{"compound": "a-InGaZnO4", "system": "O atom (bonded to 3 In and 1 Ga; 2.92 Å from the defect) at an O vacancy (charge 0; the missing O was bonded to 3 In and 1 Ga; nearest metals Ga at 1.8 Å, In at 2.0 Å, In at 2.3 Å, In at 2.6 Å and Ga at 3.6 Å)", "method": "r2SCAN", "remark": "such values missed their lab check; a learned potential made the glass; it may ionize in a larger cell", "nuclear quadrupole coupling constant C_Q of ¹⁷O [MHz]": -2.96, "electric field gradient asymmetry parameter": 0.67}